Simulation summary

| formula | space group | system | functional | remark | surface energy [J/m2] |
|---|---|---|---|---|---|
| ordered In0.5Ga0.5As0.5Sb0.5 | P2221 | (110) face, 17.3 Å film | r2SCAN+rVV10+SOC | doubtful: it includes the strain energy of another functional's geometry | 0.60 |
| CrCdO6I | P312 | (11-20) surface, 10.2 Å film | PET-OMat-S (machine-learned potential) | not the ground state | 0.82 |